Relaxed structures from a DFT study of these cases:
- tetrakis(dimethylamido)molybdenum adsorbed on a full inhibitor layer of acetic acid (bound by AcOH + OH* → C2H3O2* + H2O; 5.4 per nm²) on amorphous Al2O3 with 7.2 OH per nm²
- the reaction [C2H3O2]* + Mo(NMe2)4 → NMe2* + [C2H3O2]Mo(NMe2)3* (Mo(NMe2)4 = tetrakis(dimethylamido)molybdenum) at a full inhibitor layer of acetic acid (bound by AcOH + OH* → C2H3O2* + H2O; 5.4 per nm²) on amorphous Al2O3 with 7.2 OH per nm²
- the reaction O-H* + Mo(NMe2)4 → O-Mo(NMe2)3* + HNMe2 (Mo(NMe2)4 = tetrakis(dimethylamido)molybdenum) at a full inhibitor layer of acetic acid (bound by AcOH + OH* → C2H3O2* + H2O; 5.4 per nm²) on amorphous Al2O3 with 7.2 OH per nm²
- tetrakis(dimethylamido)molybdenum adsorbed on a full inhibitor layer of acetic acid (bound by AcOH + OH* → C2H3O2* + H2O; 5.4 per nm²), less one molecule per cell, on amorphous Al2O3 with 7.2 OH per nm²
- the reaction [C2H3O2]* + Mo(NMe2)4 → NMe2* + [C2H3O2]Mo(NMe2)3* (Mo(NMe2)4 = tetrakis(dimethylamido)molybdenum) at a full inhibitor layer of acetic acid (bound by AcOH + OH* → C2H3O2* + H2O; 5.4 per nm²), less one molecule per cell, on amorphous Al2O3 with 7.2 OH per nm²
- the reaction O-H* + Mo(NMe2)4 → O-Mo(NMe2)3* + HNMe2 (Mo(NMe2)4 = tetrakis(dimethylamido)molybdenum) at a full inhibitor layer of acetic acid (bound by AcOH + OH* → C2H3O2* + H2O; 5.4 per nm²), less one molecule per cell, on amorphous Al2O3 with 7.2 OH per nm²

They can include metastable forms and reference structures, such as a clean host or a free molecule. Learned potentials proposed many of the starting structures, and made any amorphous part.

A slab (Al36C20H50MoN4O67), relaxed in r2SCAN+rVV10 with the first 52 atoms held:
178
Lattice="10.3634 0 0 -0.0736 10.699 0 0 0 32.5" pbc="T T F"
H 0.559 4.656 6
H 9.607 0.713 6.199
H 5.632 10.403 6.731
O 0.467 5.129 6.829
O 9.748 10.666 6.761
H 9.216 6.821 7.071
O 5.081 10.394 7.52
H 5.85 3.325 7.611
H 1.074 0.032 7.696
O 8.667 6.339 7.703
O 9.895 2.857 7.856
O 7.309 9.059 7.923
O 7.394 1.112 8.008
O 5.21 2.731 8.013
O 2.407 3.369 8.13
Al 9.449 4.684 8.081
Al 1.776 5.05 8.104
O 2.843 6.349 8.106
Al 8.641 10.293 8.097
O 1.708 0.529 8.281
Al 1.059 2.227 8.485
Al 5.694 1.061 8.626
O 7.882 4.029 8.639
O 9.609 8.793 8.656
Al 8.473 2.212 8.85
Al 5.698 9.097 8.78
Al 8.071 7.672 8.858
O 3.776 9.044 9.201
Al 3.864 3.176 9.336
O 0.419 4.942 9.326
O 9.387 0.712 9.424
Al 3.141 7.388 9.432
O 4.031 1.361 9.509
O 6.329 7.542 9.528
Al 2.936 10.63 9.5
O 5.972 10.427 9.972
Al 6.879 4.149 10.114
O 0.801 2.328 10.245
O 5.134 4.168 10.174
Al 10.305 8.272 10.16
O 1.593 7.613 10.329
O 9.011 7.104 10.36
O 7.605 2.534 10.503
O 2.728 4.054 10.619
Al 0.226 0.58 10.739
O 4.096 6.629 10.674
Al 0.954 4.024 10.781
O 1.936 10.629 10.955
O 7.274 5.504 11.122
Al 5.875 6.843 11.183
O 9.971 9.604 11.252
Al 4.009 4.947 11.604
Al 5.891 10.153 11.632
Al 8.893 5.9 11.663
O 10.039 4.524 11.905
Al 8.073 1.897 12.089
Al 2.005 7.335 12.118
O 6.38 8.495 12.142
O 9.737 1.287 12.233
O 6.915 0.634 12.539
O 2.441 5.679 12.549
O 5.288 5.937 12.613
O 4.465 10.627 12.596
Al 2.576 10.486 12.686
O 0.339 7.51 12.752
O 4.426 3.652 12.918
Al 10.078 9.16 12.93
O 2.901 8.613 13.047
O 7.708 3.256 13.157
O 2.35 1.496 13.306
O 8.582 5.928 13.402
O 0.893 10.268 13.543
Al 0.442 1.281 13.721
Al 6.063 3.565 13.718
Al 9.473 4.311 13.785
Al 5.668 0.481 13.947
Al 6.937 8.6 13.87
O 8.71 8.603 13.911
Al 3.552 2.522 14.089
O 0.142 2.925 14.245
Al 2.118 5.379 14.268
Al 5.073 6.167 14.301
Al 9.674 6.968 14.404
O 5.352 2.089 14.494
O 0.42 5.539 14.588
O 5.491 7.857 14.639
Al 3.658 8.358 14.687
O 3.414 6.499 14.83
O 6.798 10.154 14.79
O 2.707 3.847 14.954
O 6.103 4.898 14.956
O 4.13 10.259 15.103
O 9.537 0.917 15.248
O 0.438 8.077 15.414
O 8.685 4.006 15.521
H 2.062 3.535 15.658
O 3.29 1.448 15.836
O 8.379 6.731 15.793
Al 8.185 10.572 15.827
Al 9.754 2.628 15.925
Al 7.533 5.187 16.003
C 3.723 0.321 16.081
O 2.478 8.569 16.053
C 1.377 7.943 16.231
H 8.291 7.514 16.379
O 0.949 3.026 16.744
H 5.935 2.938 16.938
O 8.446 9.11 16.855
O 7.401 0.814 17.119
H 4.516 3.938 17.216
H 2.023 6.266 17.342
C 1.264 7.052 17.411
H 0.282 6.591 17.475
C 3.744 10.552 17.489
O 8.892 2.387 17.6
O 6.937 5.314 17.642
H 4.169 9.559 17.572
C 5.376 3.473 17.709
C 7.979 1.603 17.947
C 1.517 3.227 17.927
H 4.795 7.168 17.934
H 4.452 0.571 18.015
C 9.112 9.235 18
H 2.756 10.582 17.952
O 2.326 4.125 18.075
O 9.84 10.192 18.206
H 1.494 7.618 18.315
C 6.174 4.541 18.387
H 4.984 2.78 18.451
H 0.854 1.315 18.691
H 8.207 7.369 18.685
H 6.198 9.127 18.849
C 1.147 2.299 19.046
C 4.443 7.091 18.983
C 8.877 8.159 19.019
H 4.077 6.078 19.144
H 3.582 7.772 19.074
H 9.825 7.736 19.343
C 7.552 1.561 19.374
H 8.498 4.881 19.397
H 6.642 0.977 19.492
H 0.288 2.727 19.57
O 6.065 4.724 19.601
H 1.975 2.246 19.751
H 7.43 2.565 19.779
C 5.765 8.863 19.831
H 8.361 1.077 19.93
N 5.457 7.456 19.937
H 8.44 8.628 19.901
H 4.854 9.473 19.949
H 9.981 5.317 20.258
C 8.971 4.888 20.375
H 3.957 4.183 20.485
H 6.47 9.169 20.603
H 9.124 3.844 20.702
Mo 6.276 6.188 21.245
N 8.198 5.645 21.339
C 4.153 3.959 21.53
H 4.538 2.929 21.601
H 3.196 3.982 22.071
N 5.065 4.921 22.115
H 9.879 6.271 22.496
H 8.363 8.135 22.458
C 8.95 5.683 22.585
N 6.337 7.585 22.607
H 4.893 9.135 22.723
H 7.248 9.485 22.747
H 9.252 4.667 22.883
H 4.265 7.484 22.909
C 7.457 8.43 22.984
C 5.104 8.14 23.143
H 8.356 6.1 23.396
C 5.191 4.688 23.548
H 5.576 3.679 23.757
H 4.213 4.772 24.044
H 5.868 5.413 23.999
H 7.654 8.39 24.066
H 5.164 8.258 24.235

A slab (Al36C20H50MoN4O67), relaxed in r2SCAN+rVV10 with the first 52 atoms held:
178
Lattice="10.3634 0 0 -0.0736 10.699 0 0 0 32.5" pbc="T T F"
H 0.559 4.656 6
H 9.607 0.713 6.199
H 5.632 10.403 6.731
O 0.467 5.129 6.829
O 9.748 10.666 6.761
H 9.216 6.821 7.071
O 5.081 10.394 7.52
H 5.85 3.325 7.611
H 1.074 0.032 7.696
O 8.667 6.339 7.703
O 9.895 2.857 7.856
O 7.309 9.059 7.923
O 7.394 1.112 8.008
O 5.21 2.731 8.013
O 2.407 3.369 8.13
Al 9.449 4.684 8.081
Al 1.776 5.05 8.104
O 2.843 6.349 8.106
Al 8.641 10.293 8.097
O 1.708 0.529 8.281
Al 1.059 2.227 8.485
Al 5.694 1.061 8.626
O 7.882 4.029 8.639
O 9.609 8.793 8.656
Al 8.473 2.212 8.85
Al 5.698 9.097 8.78
Al 8.071 7.672 8.858
O 3.776 9.044 9.201
Al 3.864 3.176 9.336
O 0.419 4.942 9.326
O 9.387 0.712 9.424
Al 3.141 7.388 9.432
O 4.031 1.361 9.509
O 6.329 7.542 9.528
Al 2.936 10.63 9.5
O 5.972 10.427 9.972
Al 6.879 4.149 10.114
O 0.801 2.328 10.245
O 5.134 4.168 10.174
Al 10.305 8.272 10.16
O 1.593 7.613 10.329
O 9.011 7.104 10.36
O 7.605 2.534 10.503
O 2.728 4.054 10.619
Al 0.226 0.58 10.739
O 4.096 6.629 10.674
Al 0.954 4.024 10.781
O 1.936 10.629 10.955
O 7.274 5.504 11.122
Al 5.875 6.843 11.183
O 9.971 9.604 11.252
Al 4.009 4.947 11.604
Al 5.896 10.147 11.621
Al 8.891 5.904 11.671
O 10.039 4.525 11.909
Al 8.076 1.896 12.084
Al 2.004 7.326 12.114
O 6.412 8.498 12.113
O 9.741 1.281 12.24
O 6.906 0.644 12.517
O 2.438 5.672 12.554
O 5.284 5.941 12.628
O 4.46 10.622 12.56
Al 2.579 10.474 12.682
O 0.341 7.506 12.757
O 4.421 3.644 12.899
Al 10.076 9.152 12.93
O 2.897 8.611 13.027
O 7.711 3.245 13.16
O 2.351 1.485 13.318
O 8.594 5.933 13.416
O 0.892 10.256 13.556
Al 0.455 1.275 13.723
Al 6.059 3.553 13.702
Al 9.486 4.313 13.786
Al 6.948 8.609 13.842
Al 5.65 0.48 13.913
O 8.722 8.588 13.937
Al 3.552 2.527 14.073
O 0.153 2.92 14.245
Al 2.137 5.388 14.28
Al 5.102 6.174 14.34
Al 9.697 6.963 14.425
O 5.326 2.08 14.477
O 0.438 5.536 14.601
O 5.492 7.885 14.571
Al 3.672 8.347 14.652
O 6.8 10.168 14.737
O 3.423 6.509 14.829
O 6.124 4.866 14.934
O 2.728 3.846 14.97
O 4.144 10.246 15.041
O 9.56 0.907 15.285
O 8.715 4.017 15.513
O 0.458 8.05 15.465
H 2.112 3.538 15.692
Al 8.118 10.653 15.812
O 3.304 1.377 15.891
Al 9.772 2.634 15.922
O 8.426 6.704 15.861
Al 7.529 5.168 16.004
O 2.511 8.613 16.044
C 3.825 0.282 16.08
C 1.346 8.193 16.33
H 8.241 7.527 16.355
O 0.972 2.965 16.77
O 7.222 1.038 16.892
O 8.298 9.218 16.893
O 5.56 6.598 17.095
H 4.715 9.615 17.423
C 4.065 10.487 17.454
O 8.821 2.428 17.567
H 0.935 0.542 17.701
C 7.713 1.869 17.737
O 6.895 4.923 17.664
C 1.648 2.558 17.839
C 1.057 7.911 17.769
C 5.864 5.704 17.887
H 0.265 7.17 17.855
H 4.605 0.608 18
H 3.141 10.229 17.968
C 8.412 9.317 18.213
O 2.603 3.18 18.258
H 1.96 7.567 18.271
H 0.723 8.834 18.253
C 1.155 1.287 18.469
H 8.327 7.186 18.55
H 5.898 2.481 18.621
O 8.84 10.314 18.763
C 6.891 2.162 18.943
H 4.296 4.699 18.875
H 6.85 8.063 18.888
H 0.217 1.473 18.99
C 7.938 8.113 18.974
H 0.994 5.113 19.137
C 5.076 5.428 19.127
H 1.881 0.911 19.184
H 6.782 1.241 19.52
H 7.349 2.938 19.546
H 4.584 6.336 19.472
H 0.013 3.731 19.645
H 9.674 5.354 19.666
C 0.232 4.778 19.854
H 5.704 5.004 19.909
H 8.223 8.198 20.019
H 4.404 2.95 20.511
H 9.077 1.239 20.74
H 3.126 1.757 20.728
H 1.687 6.768 20.902
N 0.653 4.939 21.235
C 3.857 2.364 21.26
H 8.927 2.882 21.406
H -0.003 6.944 21.402
H 0.616 10.58 21.376
C 0.904 6.336 21.546
C 9.27 1.868 21.62
H 4.579 1.695 21.755
N 0.323 1.882 21.944
N 3.192 3.205 22.237
H 4.714 4.692 22.249
C 0.799 0.541 22.25
H 8.664 1.466 22.447
Mo 1.279 3.506 22.392
H 1.854 0.573 22.528
H 1.22 6.445 22.586
C 4.148 4.048 22.939
H 0.235 0.08 23.075
H 4.88 3.44 23.49
H 3.629 4.687 23.657
H 9.591 5.147 23.776
N 0.891 3.959 24.24
C 10.061 4.683 24.645
H 2.401 2.741 25.032
H 9.322 4.028 25.131
C 1.51 3.277 25.364
H 10.31 5.479 25.363
H 0.827 2.555 25.837
H 1.812 3.995 26.14

A slab (Al36C20H50MoN4O67), relaxed in r2SCAN+rVV10 with the first 52 atoms held:
178
Lattice="10.3634 0 0 -0.0736 10.699 0 0 0 32.5" pbc="T T F"
H 0.559 4.656 6
H 9.607 0.713 6.199
H 5.632 10.403 6.731
O 0.467 5.129 6.829
O 9.748 10.666 6.761
H 9.216 6.821 7.071
O 5.081 10.394 7.52
H 5.85 3.325 7.611
H 1.074 0.032 7.696
O 8.667 6.339 7.703
O 9.895 2.857 7.856
O 7.309 9.059 7.923
O 7.394 1.112 8.008
O 5.21 2.731 8.013
O 2.407 3.369 8.13
Al 9.449 4.684 8.081
Al 1.776 5.05 8.104
O 2.843 6.349 8.106
Al 8.641 10.293 8.097
O 1.708 0.529 8.281
Al 1.059 2.227 8.485
Al 5.694 1.061 8.626
O 7.882 4.029 8.639
O 9.609 8.793 8.656
Al 8.473 2.212 8.85
Al 5.698 9.097 8.78
Al 8.071 7.672 8.858
O 3.776 9.044 9.201
Al 3.864 3.176 9.336
O 0.419 4.942 9.326
O 9.387 0.712 9.424
Al 3.141 7.388 9.432
O 4.031 1.361 9.509
O 6.329 7.542 9.528
Al 2.936 10.63 9.5
O 5.972 10.427 9.972
Al 6.879 4.149 10.114
O 0.801 2.328 10.245
O 5.134 4.168 10.174
Al 10.305 8.272 10.16
O 1.593 7.613 10.329
O 9.011 7.104 10.36
O 7.605 2.534 10.503
O 2.728 4.054 10.619
Al 0.226 0.58 10.739
O 4.096 6.629 10.674
Al 0.954 4.024 10.781
O 1.936 10.629 10.955
O 7.274 5.504 11.122
Al 5.875 6.843 11.183
O 9.971 9.604 11.252
Al 4.009 4.947 11.604
Al 5.889 10.152 11.624
Al 8.891 5.903 11.667
O 10.038 4.525 11.907
Al 8.073 1.897 12.086
Al 2.005 7.333 12.117
O 6.398 8.502 12.12
O 9.737 1.287 12.237
O 6.905 0.643 12.525
O 2.44 5.676 12.545
O 5.286 5.941 12.627
O 4.459 10.626 12.576
Al 2.574 10.477 12.684
O 0.343 7.509 12.762
O 4.429 3.64 12.895
Al 10.074 9.154 12.933
O 2.898 8.614 13.041
O 7.71 3.248 13.161
O 2.352 1.489 13.311
O 8.589 5.929 13.41
O 0.888 10.265 13.543
Al 0.453 1.281 13.717
Al 6.06 3.556 13.709
Al 9.478 4.312 13.782
Al 6.939 8.618 13.848
Al 5.652 0.484 13.927
O 8.709 8.585 13.924
Al 3.555 2.525 14.07
O 0.161 2.929 14.24
Al 2.135 5.383 14.264
Al 5.099 6.175 14.334
Al 9.678 6.961 14.422
O 5.33 2.084 14.49
O 0.438 5.543 14.595
O 5.492 7.883 14.59
Al 3.675 8.359 14.672
O 3.422 6.508 14.826
O 6.802 10.177 14.76
O 2.73 3.849 14.947
O 6.114 4.869 14.949
O 4.143 10.249 15.071
O 9.558 0.925 15.271
O 0.425 8.088 15.446
O 8.711 4.015 15.512
H 2.108 3.547 15.668
Al 8.142 10.648 15.817
O 3.28 1.393 15.88
Al 9.784 2.644 15.915
O 8.421 6.687 15.861
Al 7.519 5.156 16.024
O 2.478 8.59 16.042
C 3.78 0.291 16.088
C 1.398 7.933 16.219
H 8.223 7.511 16.348
O 0.982 3.031 16.751
O 8.351 9.184 16.851
O 7.299 0.988 16.995
H 0.508 6.28 17.23
O 5.7 6.598 17.187
C 1.315 6.997 17.375
H 2.266 6.481 17.515
H 4.253 9.468 17.516
C 3.978 10.518 17.475
O 8.891 2.429 17.576
O 6.949 4.848 17.704
H 4.893 0.424 17.827
C 7.828 1.817 17.817
C 1.652 2.952 17.889
C 5.974 5.686 17.97
H 3.195 0.027 18.113
O 2.601 3.688 18.104
C 8.773 9.288 18.101
H 1.12 7.581 18.278
H 0.881 1.003 18.395
H 8.779 7.167 18.478
O 9.327 10.288 18.522
C 1.194 1.925 18.881
H 6.089 2.34 18.901
H 4.441 4.698 19.019
C 8.477 8.096 18.965
C 7.117 2.038 19.108
H 7.395 8.036 19.114
C 5.212 5.445 19.234
H 0.311 2.305 19.399
H 1.4 9.537 19.431
H 1.048 5.071 19.465
H 1.979 1.745 19.613
H 4.711 6.357 19.554
H 7.092 1.093 19.654
H 7.614 2.805 19.694
H 8.983 8.202 19.923
H 5.86 5.059 20.02
H 2.523 8.256 19.951
H 0.03 6.345 20.162
C 1.999 9.16 20.273
C 0.58 5.43 20.389
H 2.754 9.93 20.503
H 10.219 4.667 20.715
H 2.819 4.057 20.926
H 10.183 10.477 21.117
N 1.583 5.693 21.409
N 1.155 8.874 21.42
C 2.281 4.475 21.788
C 0.494 10.082 21.891
H 1.292 0.177 22.131
H 1.586 3.699 22.146
H 4.332 6.75 22.077
Mo 1.454 7.287 22.508
H 8.908 7.806 22.461
H 3 4.686 22.582
H 4.933 8.267 22.788
H 10.274 9.867 22.788
C 4.4 7.328 23.001
H 8.414 6.305 23.276
C 8.967 7.249 23.398
N 3.07 7.565 23.54
H 5.019 6.759 23.711
N -0.005 7.027 23.759
H 8.445 7.832 24.171
H 3.612 9.351 24.561
C 3.122 8.383 24.741
H 9.96 5.264 24.881
C 0.107 6.234 24.973
H 2.111 8.57 25.108
H 1.157 6.052 25.205
H 3.686 7.876 25.536
H 10.018 6.76 25.826

A slab (Al36C12H26O67), relaxed in r2SCAN+rVV10 with the first 52 atoms held:
141
Lattice="10.3634 0 0 -0.0736 10.699 0 0 0 27.5" pbc="T T F"
H 0.559 4.656 6
H 9.607 0.713 6.199
H 5.632 10.403 6.731
O 0.467 5.129 6.829
O 9.748 10.666 6.761
H 9.216 6.821 7.071
O 5.081 10.394 7.52
H 5.85 3.325 7.611
H 1.074 0.032 7.696
O 8.667 6.339 7.703
O 9.895 2.857 7.856
O 7.309 9.059 7.923
O 7.394 1.112 8.008
O 5.21 2.731 8.013
O 2.407 3.369 8.13
Al 9.449 4.684 8.081
Al 1.776 5.05 8.104
O 2.843 6.349 8.106
Al 8.641 10.293 8.097
O 1.708 0.529 8.281
Al 1.059 2.227 8.485
Al 5.694 1.061 8.626
O 7.882 4.029 8.639
O 9.609 8.793 8.656
Al 8.473 2.212 8.85
Al 5.698 9.097 8.78
Al 8.071 7.672 8.858
O 3.776 9.044 9.201
Al 3.864 3.176 9.336
O 0.419 4.942 9.326
O 9.387 0.712 9.424
Al 3.141 7.388 9.432
O 4.031 1.361 9.509
O 6.329 7.542 9.528
Al 2.936 10.63 9.5
O 5.972 10.427 9.972
Al 6.879 4.149 10.114
O 0.801 2.328 10.245
O 5.134 4.168 10.174
Al 10.305 8.272 10.16
O 1.593 7.613 10.329
O 9.011 7.104 10.36
O 7.605 2.534 10.503
O 2.728 4.054 10.619
Al 0.226 0.58 10.739
O 4.096 6.629 10.674
Al 0.954 4.024 10.781
O 1.936 10.629 10.955
O 7.274 5.504 11.122
Al 5.875 6.843 11.183
O 9.971 9.604 11.252
Al 4.009 4.947 11.604
Al 5.893 10.149 11.624
Al 8.891 5.906 11.67
O 10.037 4.526 11.906
Al 8.073 1.895 12.084
Al 2.002 7.329 12.117
O 6.406 8.5 12.12
O 9.737 1.284 12.235
O 6.905 0.642 12.524
O 2.44 5.675 12.548
O 5.284 5.942 12.627
O 4.459 10.619 12.573
Al 2.575 10.473 12.685
O 0.336 7.504 12.754
O 4.428 3.64 12.895
Al 10.073 9.149 12.931
O 2.893 8.611 13.042
O 7.708 3.247 13.156
O 2.355 1.481 13.321
O 8.589 5.932 13.414
O 0.887 10.259 13.544
Al 0.451 1.275 13.717
Al 6.061 3.555 13.706
Al 9.481 4.312 13.779
Al 6.942 8.614 13.85
Al 5.65 0.481 13.925
O 8.716 8.586 13.939
Al 3.555 2.526 14.07
O 0.159 2.924 14.232
Al 2.135 5.384 14.27
Al 5.099 6.174 14.334
Al 9.688 6.957 14.428
O 5.328 2.082 14.486
O 0.437 5.535 14.593
O 5.491 7.883 14.588
Al 3.669 8.354 14.672
O 3.422 6.506 14.831
O 6.8 10.173 14.755
O 6.115 4.868 14.943
O 2.727 3.845 14.951
O 4.137 10.253 15.067
O 9.559 0.918 15.264
O 0.468 8.058 15.438
O 8.704 4.009 15.501
H 2.091 3.539 15.66
Al 8.145 10.639 15.81
O 3.294 1.394 15.904
Al 9.778 2.641 15.905
O 8.438 6.683 15.872
Al 7.522 5.156 16.017
C 3.795 0.289 16.095
O 2.507 8.582 16.072
C 1.389 8.006 16.282
H 8.23 7.509 16.351
O 0.969 3.033 16.738
O 8.351 9.187 16.857
O 7.299 0.983 16.983
O 5.731 6.585 17.166
H 4.369 9.478 17.492
C 4.009 10.502 17.476
O 8.894 2.418 17.569
H 1.934 6.417 17.564
C 1.228 7.255 17.562
O 6.948 4.819 17.693
H 0.219 6.866 17.664
C 7.832 1.805 17.81
H 4.858 0.468 17.868
C 1.574 3.04 17.914
C 5.98 5.665 17.951
C 8.676 9.295 18.139
H 3.124 10.613 18.101
O 2.405 3.889 18.183
H 0.931 1.026 18.366
H 1.486 7.9 18.404
H 8.539 7.191 18.577
O 9.265 10.261 18.586
C 1.201 1.948 18.876
H 6.107 2.357 18.898
H 4.383 4.741 18.965
H 7.12 8.128 18.984
C 8.212 8.146 18.991
C 7.124 2.02 19.103
C 5.199 5.432 19.202
H 0.313 2.259 19.43
H 4.752 6.363 19.546
H 7.07 1.066 19.631
H 2.014 1.794 19.583
H 7.64 2.761 19.705
H 5.82 4.987 19.977
H 8.582 8.26 20.006

A slab (Al36C12H26O67), relaxed in r2SCAN+rVV10 with the first 52 atoms held:
141
Lattice="10.3634 0 0 -0.0736 10.699 0 0 0 27.5" pbc="T T F"
H 0.559 4.656 6
H 9.607 0.713 6.199
H 5.632 10.403 6.731
O 0.467 5.129 6.829
O 9.748 10.666 6.761
H 9.216 6.821 7.071
O 5.081 10.394 7.52
H 5.85 3.325 7.611
H 1.074 0.032 7.696
O 8.667 6.339 7.703
O 9.895 2.857 7.856
O 7.309 9.059 7.923
O 7.394 1.112 8.008
O 5.21 2.731 8.013
O 2.407 3.369 8.13
Al 9.449 4.684 8.081
Al 1.776 5.05 8.104
O 2.843 6.349 8.106
Al 8.641 10.293 8.097
O 1.708 0.529 8.281
Al 1.059 2.227 8.485
Al 5.694 1.061 8.626
O 7.882 4.029 8.639
O 9.609 8.793 8.656
Al 8.473 2.212 8.85
Al 5.698 9.097 8.78
Al 8.071 7.672 8.858
O 3.776 9.044 9.201
Al 3.864 3.176 9.336
O 0.419 4.942 9.326
O 9.387 0.712 9.424
Al 3.141 7.388 9.432
O 4.031 1.361 9.509
O 6.329 7.542 9.528
Al 2.936 10.63 9.5
O 5.972 10.427 9.972
Al 6.879 4.149 10.114
O 0.801 2.328 10.245
O 5.134 4.168 10.174
Al 10.305 8.272 10.16
O 1.593 7.613 10.329
O 9.011 7.104 10.36
O 7.605 2.534 10.503
O 2.728 4.054 10.619
Al 0.226 0.58 10.739
O 4.096 6.629 10.674
Al 0.954 4.024 10.781
O 1.936 10.629 10.955
O 7.274 5.504 11.122
Al 5.875 6.843 11.183
O 9.971 9.604 11.252
Al 4.009 4.947 11.604
Al 5.891 10.151 11.624
Al 8.891 5.905 11.669
O 10.038 4.526 11.906
Al 8.073 1.896 12.085
Al 2.004 7.33 12.116
O 6.403 8.5 12.12
O 9.737 1.285 12.235
O 6.904 0.643 12.525
O 2.442 5.676 12.55
O 5.285 5.942 12.627
O 4.458 10.621 12.575
Al 2.575 10.474 12.685
O 0.339 7.504 12.756
O 4.428 3.64 12.894
Al 10.074 9.149 12.931
O 2.896 8.611 13.041
O 7.708 3.248 13.156
O 2.355 1.483 13.319
O 8.59 5.931 13.413
O 0.888 10.26 13.543
Al 0.451 1.276 13.718
Al 6.06 3.555 13.706
Al 9.482 4.312 13.78
Al 6.941 8.616 13.849
Al 5.648 0.481 13.927
O 8.714 8.586 13.934
Al 3.555 2.529 14.068
O 0.161 2.925 14.233
Al 2.136 5.385 14.272
Al 5.099 6.175 14.335
Al 9.685 6.957 14.427
O 5.328 2.083 14.487
O 0.438 5.538 14.598
O 5.492 7.884 14.589
Al 3.671 8.356 14.672
O 3.423 6.508 14.833
O 6.801 10.175 14.757
O 2.728 3.846 14.95
O 6.114 4.869 14.944
O 4.141 10.252 15.07
O 9.559 0.92 15.263
O 0.454 8.068 15.439
O 8.707 4.009 15.504
H 2.096 3.54 15.664
Al 8.148 10.638 15.81
O 3.293 1.394 15.904
Al 9.782 2.641 15.907
O 8.433 6.683 15.868
Al 7.521 5.154 16.017
C 3.791 0.289 16.097
O 2.496 8.592 16.058
H 8.225 7.51 16.346
C 1.386 8 16.269
O 0.976 3.031 16.738
O 8.353 9.181 16.85
O 7.306 0.974 16.993
O 5.719 6.585 17.174
C 1.24 7.232 17.54
H 4.351 9.473 17.497
C 3.993 10.499 17.48
O 8.898 2.416 17.571
H 2.083 6.543 17.64
H 0.307 6.675 17.551
O 6.954 4.827 17.695
C 7.837 1.803 17.814
H 4.839 0.461 17.881
C 1.587 3.053 17.912
C 5.984 5.67 17.959
C 8.724 9.278 18.118
H 3.102 10.61 18.096
O 2.444 3.884 18.153
H 0.86 1.081 18.434
H 1.279 7.927 18.382
H 8.595 7.168 18.532
O 9.326 10.242 18.554
C 1.185 2.004 18.91
H 6.108 2.353 18.897
H 4.405 4.741 18.997
H 7.206 8.111 19.024
C 8.297 8.119 18.976
C 7.128 2.023 19.106
C 5.219 5.439 19.221
H 0.331 2.375 19.479
H 7.077 1.073 19.641
H 2.008 1.831 19.602
H 4.769 6.37 19.563
H 7.638 2.771 19.704
H 5.851 5.003 19.993
H 8.716 8.215 19.973
